At the HISS level, S on N's site next to a vacancy of Ga in wurtzite GaN in P63mc (net spin 1 μB at charge -1 and 0 μB at charge -2) (remark: such values missed their lab check) shows a vertical transition energy for radiative electron capture, initial charge state -1 of 1.00 eV, a vertical photoionisation energy for electron release from charge state -2 of 2.41 eV, a vertical emission energy for radiative capture of a hole by the defect in charge state -2 of 1.65 eV and a vertical absorption energy for exciting a valence band electron to the defect at charge -1 of 3.06 eV.
According to HISS, Ti on Y's site in cubic Y2O3 in Ia-3 (on the Y site with 6 O neighbours at a mean 2.28 Å, net spin 1 μB at charge +2 and 0 μB at charge +1, in a metastable form at charge +1) (remark: such values missed their lab check) has a vertical transition energy for radiative electron capture, initial charge state +2 of 3.98 eV.
At the DFT-r2SCAN level, In on Si's site next to interstitial Ni in diamond cubic Si in Fd-3m (net spin 0 μB at charge +1 and 1 μB at charge 0) (remark: such energies were too low in their lab check) shows a vertical transition energy for radiative electron capture, initial charge state +1 of 0.67 eV, a vertical photoionisation energy for electron release from charge state 0 of 0.77 eV and a vertical absorption energy for exciting a valence band electron to the defect at charge +1 of 0.10 eV.
At the HISS level, a nearest-neighbor Al(Ga)–F(i) pair in InGaZnO4 in P2/m (ordered cation arrangement, net magnetization 1 μB (q = 0), 0 μB (q = -1)) (remark: such values missed their lab check) shows a vertical transition energy for radiative electron capture, initial charge state 0 of 0.95 eV, a vertical photoionisation energy for electron release from charge state -1 of 3.88 eV, a vertical emission energy for radiative capture of a hole by the defect in charge state -1 of 0.17 eV and a vertical absorption energy for exciting a valence band electron to the defect at charge 0 of 3.10 eV.
According to DFT-r2SCAN, a N(S) center in 2H-MoS2 in P63/mmc (net spin moment: 1 μB for charge 0, 0 μB for charge -1) (remark: depends on the cell's size; such energies were too low in their lab check) has a vertical transition energy for radiative electron capture, initial charge state 0 of 0.85 eV, a vertical photoionisation energy for electron release from charge state -1 of 0.88 eV, a vertical emission energy for radiative capture of a hole by the defect in charge state -1 of 0.11 eV and a vertical absorption energy for exciting a valence band electron to the defect at charge 0 of 0.14 eV.
At the DFT-HSE06 level, a nearest-neighbor C(Si)–Cl(C) pair in 4H-SiC (C at the h site, Si at the k site, total moment 0 μB for q = +3 and 1 μB for q = +2, metastable geometry for q = +2) (remark: such energies were too low in their lab check) shows a vertical transition energy for radiative electron capture, initial charge state +3 of 1.83 eV, a vertical photoionisation energy for electron release from charge state +2 of 2.58 eV, a vertical emission energy for radiative capture of a hole by the defect in charge state +2 of 0.56 eV and a vertical absorption energy for exciting a valence band electron to the defect at charge +3 of 1.31 eV.
At the DFT-HSE06 level, vanadium on the Mg site in rock-salt MgO (net spin moment: 2 μB for charge +1, 3 μB for charge 0) (remark: such energies were too low in their lab check) shows a vertical transition energy for radiative electron capture, initial charge state +1 of 1.54 eV, a vertical photoionisation energy for electron release from charge state 0 of 4.10 eV, a vertical emission energy for radiative capture of a hole by the defect in charge state 0 of 2.44 eV and a vertical absorption energy for exciting a valence band electron to the defect at charge +1 of 5.00 eV.
According to HISS, a Rh(C) center in cubic diamond (C) (net spin moment: 0 μB for charge +1, 1 μB for charge 0) (remark: such values missed their lab check) has a vertical transition energy for radiative electron capture, initial charge state +1 of 2.51 eV, a vertical photoionisation energy for electron release from charge state 0 of 3.21 eV, a vertical emission energy for radiative capture of a hole by the defect in charge state 0 of 2.81 eV and a vertical absorption energy for exciting a valence band electron to the defect at charge +1 of 3.50 eV.
At the DFT-HSE06 level, a nearest-neighbor Zr(Ga)–V(Ga) pair in beta-Ga2O3 (4-fold O-coordinated Ga site (mean distance 1.84 Å) and 4-fold O-coordinated Ga site (mean distance 1.84 Å), total magnetic moment 2 μB for q = 0 and 1 μB for q = -1) (remark: it has rearranged away from the named sites; one charge is never the lowest (negative U); the host also self-traps holes; such energies were too low in their lab check) shows a vertical emission energy for radiative capture of a hole by the defect in charge state -1 of 0.62 eV and a vertical absorption energy for exciting a valence band electron to the defect at charge 0 of 3.16 eV.
At the DD-r²SCAN level, Si on Hf's site next to a vacancy of O in HfZrO4 in Pc (on the O site with 2 Hf + 1 Zr neighbours at a mean 2.11 Å, net spin 1 μB at charge -1 and 0 μB at charge -2) (remark: it has rearranged away from the named sites; a lower electronic state was found; such values missed their lab check) shows a vertical transition energy for radiative electron capture, initial charge state -1 of 0.10 eV and a vertical photoionisation energy for electron release from charge state -2 of 2.07 eV.
According to DFT-HSE06, a nearest-neighbor Ti(Al)–H(i) pair in wurtzite AlN (total magnetization (μB): 1 for q = +1, 0 for q = 0, metastable minimum for q = +1) (remark: one charge is never the lowest (negative U); such energies were too low in their lab check) has a vertical transition energy for radiative electron capture, initial charge state +1 of 3.07 eV, a vertical photoionisation energy for electron release from charge state 0 of 5.27 eV, a vertical emission energy for radiative capture of a hole by the defect in charge state 0 of 0.32 eV and a vertical absorption energy for exciting a valence band electron to the defect at charge +1 of 2.52 eV.
At the DFT-HSE06 level, a nearest-neighbor V(O)–V(O) pair in monoclinic HfO2 in P21/c (4-fold Hf-coordinated O site (mean distance 2.20 Å) and 4-fold Hf-coordinated O site (mean distance 2.20 Å), total magnetic moment 1 μB for q = -1 and 0 μB for q = -2) (remark: the spin is unsure; the host also self-traps holes; such energies were too low in their lab check) shows a vertical emission energy for radiative capture of a hole by the defect in charge state -2 of 4.68 eV.
At the HISS level, an Os(In) center in cubic In2O3 (on In bonded to 6 O at 2.19 Å on average, magnetization 2 μB per cell at charge +3 and 3 μB per cell at charge +2, not the lowest-energy form at charge +2) (remark: such values missed their lab check) shows a vertical transition energy for radiative electron capture, initial charge state +3 of 1.07 eV and a vertical photoionisation energy for electron release from charge state +2 of 3.47 eV.
At the HISS level, a Fe(Si) center in sinoite (Si2N2O) (net spin moment: 4 μB for charge 0, 5 μB for charge -1) (remark: such values missed their lab check) shows a vertical transition energy for radiative electron capture, initial charge state 0 of 5.08 eV, a vertical photoionisation energy for electron release from charge state -1 of 6.96 eV, a vertical emission energy for radiative capture of a hole by the defect in charge state -1 of 0.47 eV and a vertical absorption energy for exciting a valence band electron to the defect at charge 0 of 2.35 eV.
At the DD-r²SCAN level, N on O's site in HfSiO4 in I41/amd (net spin 1 μB at charge +4 and 2 μB at charge +3) (remark: it has rearranged away from the named sites; the same atoms are lower as another defect; one charge is never the lowest (negative U); the spin is unsure; such values missed their lab check) shows a vertical transition energy for radiative electron capture, initial charge state +4 of 4.58 eV and a vertical absorption energy for exciting a valence band electron to the defect at charge +4 of 4.01 eV.
At the HISS level, a nearest-neighbor Ti(Si)–H(i) pair in β-Si3N4 in P63/m (total magnetization (μB): 1 for q = 0, 0 for q = -1, metastable minimum for q = -1) (remark: a lower electronic state was found; such values missed their lab check) shows a vertical transition energy for radiative electron capture, initial charge state 0 of 0.18 eV, a vertical photoionisation energy for electron release from charge state -1 of 1.96 eV, a vertical emission energy for radiative capture of a hole by the defect in charge state -1 of 4.66 eV and a vertical absorption energy for exciting a valence band electron to the defect at charge 0 of 6.44 eV.
According to DFT-r2SCAN, vanadium on the Ti site in anatase TiO2 in I41/amd (net spin moment: 1 μB for charge +2, 0 μB for charge +1) (remark: the same atoms are lower as another defect; one charge would lose its carrier to a band; such energies were too low in their lab check) has a vertical transition energy for radiative electron capture, initial charge state +2 of 1.42 eV.
According to DFT-r2SCAN, Ni on Ti's site in tetragonal SrTiO3 in I4/mcm (net spin 1 μB at charge -1 and 2 μB at charge -2) (remark: one charge is never the lowest (negative U); depends on the cell's size; may include a distortion of the host itself; such energies were too low in their lab check) has a vertical transition energy for radiative electron capture, initial charge state -1 of 0.56 eV and a vertical absorption energy for exciting a valence band electron to the defect at charge -1 of 1.74 eV.
According to DFT-HSE06, a nearest-neighbor La(Al)–V(O) pair in sapphire (Al2O3) (total magnetization (μB): 0 for q = +2, 1 for q = +1, metastable minimum for q = +2) (remark: such energies were too low in their lab check) has a vertical transition energy for radiative electron capture, initial charge state +2 of 2.79 eV, a vertical photoionisation energy for electron release from charge state +1 of 5.68 eV, a vertical emission energy for radiative capture of a hole by the defect in charge state +1 of 2.43 eV and a vertical absorption energy for exciting a valence band electron to the defect at charge +2 of 5.32 eV.
At the DFT-HSE06 level, a Sb(La) center in hexagonal La2O3 in P-3m1 (total magnetization (μB): 1 for q = -1, 0 for q = -2, metastable minimum for q = -2) (remark: one charge is never the lowest (negative U); the host also self-traps holes; such energies were too low in their lab check) shows a vertical emission energy for radiative capture of a hole by the defect in charge state -2 of 2.54 eV and a vertical absorption energy for exciting a valence band electron to the defect at charge -1 of 5.01 eV.
According to DFT-HSE06, a P(S) center in zinc-blende ZnS (net spin moment: 0 μB for charge +1, 1 μB for charge 0) (remark: such energies were too low in their lab check) has a vertical transition energy for radiative electron capture, initial charge state +1 of 0.08 eV and a vertical absorption energy for exciting a valence band electron to the defect at charge +1 of 3.30 eV.
At the DFT-r2SCAN level, a H(i) center in 2H-WS2 in P63/mmc (net spin moment: 1 μB for charge 0, 0 μB for charge -1) (remark: such energies were too low in their lab check) shows a vertical transition energy for radiative electron capture, initial charge state 0 of 0.10 eV, a vertical photoionisation energy for electron release from charge state -1 of 0.29 eV, a vertical emission energy for radiative capture of a hole by the defect in charge state -1 of 0.80 eV and a vertical absorption energy for exciting a valence band electron to the defect at charge 0 of 0.99 eV.
According to HISS, a Se(Zn) center in zinc-blende ZnSe in F-43m (net spin moment: 0 μB for charge +2, 1 μB for charge +1) (remark: a lower electronic state was found; such values missed their lab check) has a vertical transition energy for radiative electron capture, initial charge state +2 of 1.57 eV and a vertical absorption energy for exciting a valence band electron to the defect at charge +2 of 1.29 eV.
According to HISS, a La(Zr) center in monoclinic ZrO2 in P21/c (net spin moment: 2 μB for charge +1, 1 μB for charge 0) (remark: the same atoms are lower as another defect; such values missed their lab check) has a vertical transition energy for radiative electron capture, initial charge state +1 of 3.92 eV.